r2SCAN+rVV10 predicts that triclinic In15WSe16S8 in P1 has a theoretical density of 4.40 g/cm³ and an E_coh of 3.44 eV/atom.
r2SCAN predicts that orthorhombic TiTa2C3 (titanium tantalum carbide) in Immm has a theoretical density of 11.42 g/cm³, a ΔE vs. competing phases of -3 meV per atom, an E_coh of 8.09 eV/atom and a N(EF) of 0.29 per eV per atom.